Calculated properties

| compound | space group | system | theory | E<sub>surf</sub> [J/m²] | measured |
|---|---|---|---|---|---|
| TiO<sub>2</sub> (titanium dioxide) | Pnma, orthorhombic | (001) facet, 9.0 Å thick | PBEsol | 0.78 | TiO2 (rutile, P42/mnm): mean surface energy = 2.2 J/m² (anhydrous surface) |
| Ga<sub>4</sub>Sr(100) surface | I4/mmm, tetragonal | 8.8 Å thick | PBEsol | 0.78 | - |